Calculated properties

r²SCAN predicts that Pd9Cu2Zn (space group P4/mmm) has an absorption of a small sphere in water (400 to 700 nm) of 17 μm²/μm³ and an absorption of a small sphere in water (700 to 1350 nm) of 3.7 μm²/μm³.